Simulation summary

ZrO<sub>2</sub> with the tetragonal P42/nmc structure (on a (001) polar-phase template at +1% epitaxial strain, each phase in its own minimum-energy orientation) was studied in r2SCAN+rVV10, where its mean Z* of Zr equals 5.41 e and its mean Z* of O equals -2.71 e.